Computed values

[r2SCAN] Ra2BiCmO6 (C2/m, No. 12): hole effective mass mh* at 2° from the (100) normal = 0.79 m₀, mh* (2° from c) = 1.6 m₀, effective mass of holes in the b direction = 1.6 m₀
[r2SCAN] MgTaPd14 (P4/mmm, No. 123): average Bader charge of Mg = 1.62 e, average Bader charge of Ta = 1.68 e, average Bader charge of Pd = -0.24 e